Calculated properties

Crystal  Symmetry  Functional  Result
monoclinic CuF₆Na₂Ni  P2₁/c, monoclinic  r2SCAN+U  E_hull 7 meV/atom; ρ 4.10 g cm⁻³
tetragonal BIr₂NiY  P4/mmm, tetragonal  DFT (r2SCAN)  ⟨ε_2^inter⟩ (800–2500 nm) 26
tetragonal KO₄RbU  I4mm, tetragonal  DFT (r2SCAN)  average volume per atom 18 Å³ per atom
tetragonal Fe₅VZr₄  P4/mmm, tetragonal  DFT (r2SCAN)  real part ε_1 of the complex permittivity for 633 nm light 0.97; imaginary dielectric function ε_2(633 nm) 23